DFT results

| formula | space group | functional | calculated band-gap energy [eV] |
|---|---|---|---|
| Hf4N | Cmmm | PBEsol | 0.00 |